Computed values

At the ωB97M-V//r2SCAN+rVV10 level, B<sub>2</sub>H<sub>6</sub> on the siloxane-terminated α-quartz SiO<sub>2</sub>(0001) surface (coverage 0.70 per nm², intact) (remark: not checked against measurements) shows an adsorption energy (negative if bound) of -0.28 eV.